Computed values

* amorphous Ga-Zn-O with Ga:Zn = 1:5, O atom (bonded to 1 Ga and 3 Zn; to 1 Ga and 2 Zn without the defect; 3.80 Å from the defect) at interstitial H (charge +1; as a hydroxyl; nearest metals Zn at 2.4 Å, Zn at 2.5 Å, Zn at 2.5 Å, Zn at 2.6 Å and Zn at 2.6 Å): LAK on r2SCAN geometries (remark: such values missed their lab check; a learned potential made the glass) ¹⁷O C_Q 3.56 MHz
* amorphous In-Ga-O with In:Ga = 1:1, O atom (of a hydroxyl; neighbours Ga at 1.98 Å (which has 5 O), In at 2.03 Å (4 O); H at 0.990 Å; 0.99 Å from the defect) at interstitial H (charge +1; as a hydroxyl; nearest metals In at 2.4 Å, Ga at 2.4 Å, Ga at 2.5 Å, In at 2.6 Å and In at 3.8 Å): HSE06 on r2SCAN geometries (remark: such values missed their lab check; a learned potential made the glass) ¹⁷O C_Q 6.80 MHz, electric field gradient asymmetry parameter 0.27
* amorphous In-Zn-O with In:Zn = 1:2, O atom (bonded to 3 In and 1 Zn; 3.09 Å from the defect) at an O vacancy (charge 0; the missing O was bonded to 1 In and 3 Zn; nearest metals Zn at 1.7 Å, Zn at 1.8 Å, In at 2.2 Å, Zn at 2.7 Å and In at 3.0 Å): HSE06 on r2SCAN geometries (remark: such values missed their lab check; a learned potential made the glass; it may ionize in a larger cell; includes a lasting rearrangement of the glass) ¹⁷O C_Q -2.90 MHz
* amorphous In-Zn-O with In:Zn = 2:1, O atom (bonded to 3 In and 1 Zn; 3.71 Å from the defect) at an O vacancy holding one H (charge +1; as H on metal; the missing O was bonded to 3 In and 1 Zn; nearest metals In at 2.0 Å, Zn at 2.2 Å, In at 2.2 Å, In at 2.7 Å and Zn at 3.3 Å): r²SCAN (remark: such values missed their lab check; a learned potential made the glass) ¹⁷O C_Q 3.19 MHz, electric field gradient asymmetry parameter 0.83
* In-Ga-Zn oxide (amorphous, 10:1:1 metal atomic ratio), O atom (bonded to 3 In; 3.77 Å from the defect) at interstitial H (charge -1; as a hydroxyl; nearest metals In at 2.4 Å, In at 2.7 Å, In at 2.8 Å, Ga at 2.9 Å and In at 3.4 Å): LAK on r2SCAN geometries (remark: such values missed their lab check; a learned potential made the glass; the structure isn't a minimum in HSE06; it may ionize in a larger cell; metals trap two of the electrons, and in HSE06 such forms are almost never as stable as charge +1; includes a lasting rearrangement of the glass) ¹⁷O C_Q 3.71 MHz
* amorphous In-Zn-O with In:Zn = 1:1, O atom (bonded to 2 In and 1 Zn; 3.23 Å from the defect) at interstitial H (charge +1; as a hydroxyl; nearest metals Zn at 2.5 Å, In at 2.6 Å, In at 2.6 Å, In at 2.7 Å and In at 3.1 Å): LAK on r2SCAN geometries (remark: such values missed their lab check; a learned potential made the glass; includes a lasting rearrangement of the glass) ¹⁷O C_Q 4.72 MHz
* amorphous Ga-Zn-O with Ga:Zn = 1:2, O atom (bonded to 1 Ga and 2 Zn; 2.97 Å from the defect) at interstitial H (charge -1; as a hydroxyl; nearest metals Ga at 2.4 Å, Zn at 2.4 Å, Zn at 2.5 Å, Zn at 2.6 Å and Zn at 2.7 Å): HSE06 on r2SCAN geometries (remark: such values missed their lab check; a learned potential made the glass; metals trap two of the electrons, and in HSE06 such forms are almost never as stable as charge +1) ¹⁷O C_Q 2.82 MHz
* amorphous Ga-Zn-O with Ga:Zn = 2:1, O atom (bonded to 2 Ga and 2 Zn; 2.70 Å from the defect) at an O vacancy holding two H (charge 0; as two H on metals; the missing O was bonded to 2 Ga and 1 Zn; nearest metals Ga at 1.7 Å, Ga at 1.9 Å, Zn at 2.0 Å, Zn at 3.0 Å and Ga at 3.1 Å): LAK on r2SCAN geometries (remark: such values missed their lab check; a learned potential made the glass) ¹⁷O C_Q -3.97 MHz
* amorphous In-Ga-O with In:Ga = 1:5, O atom (bonded to 3 Ga; 2.77 Å from the defect) at an O vacancy holding one H (charge -1; as H on metal; the missing O was bonded to 3 Ga; nearest metals Ga at 1.7 Å, Ga at 1.8 Å, Ga at 2.2 Å, In at 3.2 Å and Ga at 3.4 Å): r²SCAN (remark: such values missed their lab check; a learned potential made the glass; metals trap two of the electrons, and in HSE06 such forms are almost never as stable as charge +1) ¹⁷O C_Q 6.83 MHz, electric field gradient asymmetry parameter 0.13
* amorphous In-Ga-O with In:Ga = 2:1, O atom (bonded to 4 In; 3.82 Å from the defect) at an O vacancy holding one H (charge -1; as H on metal; the missing O was bonded to 2 In and 1 Ga; nearest metals Ga at 1.5 Å, In at 2.0 Å, In at 2.6 Å, In at 3.2 Å and Ga at 3.2 Å): LAK on r2SCAN geometries (remark: such values missed their lab check; a learned potential made the glass; it may ionize in a larger cell; metals trap two of the electrons, and in HSE06 such forms are almost never as stable as charge +1) ¹⁷O C_Q -2.59 MHz
* amorphous In₂O₃ (a-In₂O₃), O atom (bonded to 4 In at 2.11 to 2.18 Å), defect-free, quenched sample 5: r²SCAN (remark: such values missed their lab check; a learned potential made the glass) ¹⁷O C_Q -1.13 MHz, electric field gradient asymmetry parameter 0.69
* In-Ga-Zn oxide (amorphous, 1:1:2 metal atomic ratio), O atom (bonded to 1 In and 2 Zn; 3.01 Å from the defect) at interstitial H (charge -1; as H on metal; nearest metals Zn at 1.6 Å, Ga at 1.7 Å, Ga at 3.5 Å, In at 3.5 Å and In at 3.6 Å): LAK on r2SCAN geometries (remark: such values missed their lab check; a learned potential made the glass; usually not the lowest form at this charge) ¹⁷O C_Q 3.86 MHz
* amorphous In-Ga-Zn oxide (In:Ga:Zn = 4:1:1), O atom (bonded to 2 In and 2 Zn; 3.24 Å from the defect) at interstitial H (charge +1; as a hydroxyl; nearest metals In at 2.6 Å, In at 2.7 Å, In at 2.7 Å, In at 3.0 Å and In at 3.1 Å): HSE06 on r2SCAN geometries (remark: such values missed their lab check; a learned potential made the glass) ¹⁷O C_Q 2.41 MHz
* amorphous In-Ga-Zn oxide (In:Ga:Zn = 1:1:4), O atom (bonded to 1 In, 1 Ga and 1 Zn; 2.92 Å from the defect) at an O vacancy holding two H (charge 0; as two H on metals; the missing O was bonded to 1 In, 1 Ga and 2 Zn; nearest metals Ga at 1.8 Å, Zn at 2.1 Å, In at 2.4 Å, Zn at 2.6 Å and Ga at 3.3 Å): HSE06 on r2SCAN geometries (remark: such values missed their lab check; a learned potential made the glass) ¹⁷O C_Q 5.18 MHz
* a-InGaZnO₄ at a low density of 5.53 g/cm³, O atom (bonded to 1 In and 2 Ga; to 2 In and 2 Ga without the defect; 3.72 Å from the defect) at an O vacancy with one H 2.6 Å away (charge -1; as H on metal; the missing O was bonded to 2 In and 1 Zn; the metals nearest to the vacant site are In at 1.5 Å, In at 1.9 Å, Zn at 3.3 Å, Zn at 3.4 Å and Zn at 3.5 Å): r²SCAN (remark: such values missed their lab check; a learned potential made the glass; the structure isn't a minimum in HSE06; metals trap two of the electrons, and in HSE06 such forms are almost never as stable as charge +1) ¹⁷O C_Q 3.30 MHz, electric field gradient asymmetry parameter 0.38
* amorphous In-Zn-O with In:Zn = 5:1, O atom (bonded to 3 In; 3.19 Å from the defect) at interstitial H (charge -1; as H on metal; nearest metals In at 1.9 Å, In at 2.0 Å, In at 2.9 Å, In at 3.1 Å and In at 3.3 Å): LAK on r2SCAN geometries (remark: such values missed their lab check; a learned potential made the glass; usually not the lowest form at this charge; includes a lasting rearrangement of the glass) ¹⁷O C_Q 4.76 MHz